r2SCAN gives hexagonal Sn2AlSc6 [P-62m, no. 189] an average QTAIM atomic volume of Sc of 14.7 Å³, an average QTAIM atomic volume of Al of 38.9 Å³ and an average QTAIM atomic volume of Sn of 42.2 Å³.
HSE06 predicts that rhombohedral Y2SeS [R-3m, no. 166] has a calculated electronic band gap of 0.00 eV.